Simulation summary

r²SCAN predicts that Al2Ti(001) surface [#141] (film thickness 12.1 Å) has a density of states within about 0.2 eV of the Fermi level of 0.456 states/eV per atom.
MS-PBEl predicts that CdAg2SiTe4(100) surface [#121] (film thickness 15.7 Å) has a theoretical band gap of 1.06 eV.